Ni₃Ga₂Sn₂ (C2/m), (001) facet, 9.8 Å slab; LDA (remark: doubtful: it includes the strain energy of another functional's geometry); surface energy: 1.03 J/m²
CuPt-ordered GaP₀.₅As₀.₅, (11-20) facet, 3.9 Å slab; PBEsol+D3; surface energy: 0.77 J/m²
RhNiAs (P4/nmm), (100) facet, 3.6 Å slab; PBEsol; surface energy: 1.64 J/m²
chalcopyrite magnesium germanium phosphide, (110) facet, 6.1 Å slab; rev-vdW-DF2 (remark: doubtful: it includes the strain energy of another functional's geometry); surface energy: 0.89 J/m²
WMoSi4 (P4/mmm), (101) surface, 5.9 Å film; PBEsol; surface energy: 2.54 J/m²
face-centered cubic cobalt, (001) facet, 5.3 Å slab; PBE; surface energy: 2.56 J/m² [experimental value: Co (Fm-3m): mean surface energy = 2.282 J/m² (high temperature, near melting point)]
IrCoAl2 (Fm-3m), (110) surface, 8.3 Å film; WC (remark: doubtful: it includes the strain energy of another functional's geometry); surface energy: 2.20 J/m²
ordered PdGe₀.₅Si₀.₅ (P2₁/m), (010) facet, 6.9 Å slab; PET-OMat-S (machine-learned potential); surface energy: 1.05 J/m²
TaGeSi (P3₂12), (0001) facet, 8.9 Å slab; PET-OMAD-S (machine-learned potential); surface energy: 1.98 J/m²
LaAlH₆ (R-3m), (11-20) facet, 6.4 Å slab; r²SCAN (remark: doubtful: it includes the strain energy of another functional's geometry); surface energy: 0.50 J/m²
Sn2SeTe (R-3m), (11-20) surface, 4.4 Å film; LDA (remark: doubtful: it includes the strain energy of another functional's geometry); surface energy: 0.30 J/m²
cubic rubidium borohydride (F-43m), (001) facet, 10.4 Å slab; PBE+D3 (remark: doubtful: it includes the strain energy of another functional's geometry); surface energy: 0.17 J/m²
beta-Si3N4 (P63/m), (0001) surface, 7.3 Å film; r²SCAN (remark: doubtful: it includes the strain energy of another functional's geometry); surface energy: 3.04 J/m² [experimental value: Si3N4 (phase not stated): mean surface energy = 1.8 J/m² (powder, clean, not oxidised)]
ε-Ti2N (P42/mnm), (001) surface, 7.6 Å film; r²SCAN; surface energy: 2.92 J/m²
FeB-type MnB (Pnma), (001) surface, 8.1 Å film; LDA (remark: doubtful: it includes the strain energy of another functional's geometry); surface energy: 3.83 J/m²
KYS₂ (R-3m), (11-20) facet, 6.1 Å slab; PET-OMat-S (machine-learned potential); surface energy: 0.72 J/m²
Ta₃Ti (Fm-3m), (110) facet, 9.3 Å slab; optB88-vdW (remark: doubtful: it includes the strain energy of another functional's geometry); surface energy: 2.41 J/m²
delafossite InCuO₂, (10-10) facet, 5.8 Å slab; r²SCAN (remark: doubtful: it includes the strain energy of another functional's geometry); surface energy: 1.47 J/m²
IrPtSi₂ (P2₁/m), (010) facet, 7.2 Å slab; PBE; surface energy: 1.84 J/m²
CoNi₆ (C2/m), (100) facet, 5.0 Å slab; vdW-DF (remark: doubtful: it includes the strain energy of another functional's geometry); surface energy: 2.33 J/m²
TiTaRuCo (P4mm), (110) surface, 4.4 Å film; PBE; surface energy: 2.03 J/m²
B1 scandium monosulfide, (110) facet, 7.3 Å slab; BLYP; surface energy: 0.81 J/m²
B2 TiZn (Pm-3m), (110) facet, 8.8 Å slab; optB88-vdW; surface energy: 1.92 J/m²
FePd (iron palladium) (P-6m2), (11-20) facet, 5.4 Å slab; MACE-MPA-0 (machine-learned potential); surface energy: 1.63 J/m²
ZnSnAsSb (R3m), (11-20) facet, 4.3 Å slab; PW91 (remark: doubtful: it includes the strain energy of another functional's geometry); surface energy: 0.41 J/m²
InGaZnO₄ (IGZO) (R3m), (11-20) facet, 6.6 Å slab; LDA; surface energy: 1.29 J/m²
WAlAs (I4mm), (110) facet, 11.6 Å slab; rSCAN (remark: doubtful: it includes the strain energy of another functional's geometry); surface energy: 1.85 J/m²
ordered Ta₀.₅Nb₀.₅C (C2/m), (100) facet, 6.3 Å slab; PET-OMAD-S (machine-learned potential); surface energy: 3.36 J/m²
ordered Cd₀.₅Hg₀.₅Te (Pmn2₁), (100) facet, 9.2 Å slab; TPSS (remark: doubtful: it includes the strain energy of another functional's geometry); surface energy: 0.09 J/m²
CoPdNi (P3m1), (11-20) facet, 5.2 Å slab; PBEsol; surface energy: 2.17 J/m²
Mg₂ZnSi₂ (P2/c), (001) facet, 10.0 Å slab; PBEsol; surface energy: 0.81 J/m²
Co2GeSi (P21), (001) surface, 9.0 Å film; LAK (remark: doubtful: it includes the strain energy of another functional's geometry); surface energy: 1.74 J/m²